r2SCAN+rVV10 on rev-vdW-DF2 geometries predicts that an ordered monolayer of the phosphonic acid C6H7O3P (R-PO(OH)2 → RPO3* + H2, R = phenyl) on Au(111) (clean surface) (remark: this kind of calculation missed its lab check; without the herringbone reconstruction) has a surface density that minimises the energy per adsorbed molecule (3.43, 3.92 and 4.58 compared) of 4.58 molecules/nm².
rev-vdW-DF2 gives an ordered monolayer of the sulfonic acid C6H6O3S (R-SO3H → RSO3* + H*, R = phenyl, H* on a surface anion) on clean α-Al2O3(1-102) surface (remark: this kind of calculation missed its lab check) a grafting density σ with the lower energy per molecule (tested at 2.74 and 4.11) of 2.74 molecules/nm².
BEEF-vdW on rev-vdW-DF2 geometries predicts that an ordered monolayer of the thiol C12H26S (R-SH → RS* + ½ H2, R = dodecyl) on Pd(111) (clean surface) (remark: this kind of calculation missed its lab check; r2SCAN+rVV10's magnetism here may be an artefact) has a surface density that minimises the energy per adsorbed molecule (3.81, 4.36 and 5.09 compared) of 3.81 molecules/nm².
r2SCAN+rVV10 on rev-vdW-DF2 geometries gives an ordered monolayer of the phosphonic acid C8H19O3P (R-PO(OH)2 → RPO3* + H2, R = octyl) on Ag(111) (clean surface) (remark: this kind of calculation missed its lab check) a surface density that minimises the energy per adsorbed molecule (3.47, 3.97 and 4.63 compared) of 3.47 molecules/nm².
r2SCAN+rVV10 on rev-vdW-DF2 geometries gives an ordered monolayer of the thiol C8H18S (R-SH → RS* + H*, R = octyl, H* on a surface anion) on ZrO2(001) (monoclinic, clean surface) (remark: this kind of calculation missed its lab check; at one density or more, includes a rearrangement of the surface) a grafting density σ with the lower energy per molecule (tested at 2.48 and 3.73) of 3.73 molecules/nm².
rev-vdW-DF2 predicts that an ordered monolayer of the carboxylic acid C12H25NO2 (R-COOH → RCOO* + ½ H2, R = 11-aminoundecyl) on Ni(111) (clean surface) (remark: this kind of calculation missed its lab check) has a surface density that minimises the energy per adsorbed molecule (3.85, 4.81 and 5.5 compared) of 4.81 molecules/nm².
r2SCAN+rVV10 on rev-vdW-DF2 geometries predicts that an ordered monolayer of the alkyne C14H26 (R-C≡CH → RCC* + ½ H2, R = dodecyl) on Rh(111) (clean surface) (remark: this kind of calculation missed its lab check) has a surface density that minimises the energy per adsorbed molecule (4.02, 4.6 and 5.36 compared) of 4.02 molecules/nm².
optB88-vdW on rev-vdW-DF2 geometries gives an ordered monolayer of C6H6O (R-OH → RO* + H*, R = phenyl, H* on a surface anion) on uncovered (110) surface of TiO2 with the rutile structure (remark: this kind of calculation missed its lab check; sensitive to the slab's thickness; at one density or more, not every molecule is bonded to the surface; at one density or more, protons moved, so the layer isn't quite the equation's product) a surface density that minimises the energy per adsorbed molecule (2.61, 3.49 and 5.23 compared) of 2.61 molecules/nm².
rev-vdW-DF2 predicts that an ordered monolayer of the amine C8H19N (R-NH2 → RNH2*, R = octyl) on Cu(110) (clean surface) (remark: this kind of calculation missed its lab check) has a surface density that minimises the energy per adsorbed molecule (3.72, 4.46 and 5.58 compared) of 3.72 molecules/nm².
BEEF-vdW on rev-vdW-DF2 geometries gives an ordered monolayer of the phosphonic acid C6H7O3P (R-PO(OH)2 → RPO3H* + ½ H2, R = phenyl) on bare WC(0001), ending in W (remark: this kind of calculation missed its lab check) a surface density that minimises the energy per adsorbed molecule (3.42, 3.9 and 4.55 compared) of 4.55 molecules/nm².
rev-vdW-DF2 predicts that an ordered monolayer of the alkene C20H40 (C-H* + R-CH=CH2 → C-CH2CH2R*, R = octadecyl) on H-terminated diamond(111), with one H on each top C atom (remark: this kind of calculation missed its lab check) has a surface density that minimises the energy per adsorbed molecule (3.65, 4.56 and 5.21 compared) of 4.56 molecules/nm².
r2SCAN+rVV10 on rev-vdW-DF2 geometries predicts that an ordered monolayer of the thiol C12H10S (R-SH → RS* + H*, R = biphenyl-4-yl, H* on a surface anion) on bare GaN(10-10) (remark: this kind of calculation missed its lab check) has a surface density that minimises the energy per adsorbed molecule (2.43, 3.04 and 4.06 compared) of 2.43 molecules/nm².
BEEF-vdW on rev-vdW-DF2 geometries gives an ordered monolayer of the carboxylic acid C9H18O2 (R-COOH → RCOO* + H*, R = octyl, H* on a surface anion) on bare tetragonal SrTiO3(001), SrO-ended (remark: this kind of calculation missed its lab check) a grafting density σ with the lower energy per molecule (tested at 3.3 and 4.95) of 3.30 molecules/nm².
optB88-vdW on rev-vdW-DF2 geometries predicts that an ordered monolayer of the sulfonic acid C6H6O3S (R-SO3H → RSO3* + H*, R = phenyl, H* on a surface anion) on clean wz-ZnO(10-10) surface (remark: this kind of calculation missed its lab check) has a surface density that minimises the energy per adsorbed molecule (2.39, 2.98 and 3.98 compared) of 2.39 molecules/nm².
optB88-vdW on rev-vdW-DF2 geometries gives an ordered monolayer of the silanetriol C10H7F17O3Si (O-H* + R-Si(OH)3 → O-Si(OH)2R* + H2O, R = 1H,1H,2H,2H-perfluorodecyl) on hydroxylated rutile SnO2(110), with 4.7 terminal OH and 4.7 bridging OH per nm² (remark: this kind of calculation missed its lab check; sensitive to the slab's thickness; the silanes aren't cross-linked) a grafting density σ with the lower energy per molecule (tested at 2.33 and 3.11) of 3.11 molecules/nm².
rev-vdW-DF2 predicts that an ordered monolayer of the sulfonic acid C6H6O3S (R-SO3H → RSO3* + H*, R = phenyl, H* on a surface anion) on unmodified MgO (100) surface (remark: this kind of calculation missed its lab check) has a surface density that minimises the energy per adsorbed molecule (3.25, 3.79 and 4.55 compared) of 3.79 molecules/nm².